Computed values

Compound	Symmetry	Theory	Remark	Result
half-Heusler ZrNiGe	F-43m	r2SCAN	signs depend on the cell's orientation	electro-optical coefficient r41 1.53 pm/V
ordered Ga0.5Al0.5Sb	P-4m2, No. 115	r2SCAN and r2SCAN+rVV10	signs depend on the cell's orientation	electro-optical coefficient r51 3.39 pm/V; electro-optical coefficient r13 3.37 pm/V